Simulation summary

At the PBE+D4 level, wurtzite cadmium monosulfide (pressurized to 1 GPa) shows a calculated minimum direct band gap of 1.229 eV. Experimentally, CdS (P63mc) at ambient pressure has a band gap of 2.45 eV (298 K).